DFT results

[DFT (r2SCAN)] Pt2ZrAl in P63/mmc, (11-20) surface: workfunction = 4.5 eV
[DFT (r2SCAN)] Li2Sr4(O2)5 in P21/c, (30-2) surface: valence band maximum below the vacuum level = 4.6 eV